At the r2SCAN+rVV10 level, a bilayer of H-WSeTe (Te-W-Se from the bottom) on H-WSeTe (Se-W-Te from the bottom) sliding from AbA BcB to AbA CaC stacking (stacking notation starts at the bottom, capitals mark anions) (remark: not checked against measurements) shows an energy per unit length of a shear soliton (FK model) of 0.847 eV/nm, an energy per unit length of a tensile strain soliton (FK model) of 1.316 eV/nm and a tensile soliton width (Frenkel-Kontorova model) of 7.06 nm.